Computed values

Calculations on Ta substituting for Co at the Σ11 (113)[1-10] symmetric tilt grain boundary in fluorite CoSi2 (substituting on the most open Co site, one solute atom per 0.94 nm²) with r2SCAN meta-GGA (remark: not checked against measurements) yield a bulk-to-segregation-site energy difference for the solute, substitutional in bulk CoSi2 as reference (negative = exothermic segregation) of -1.72 eV.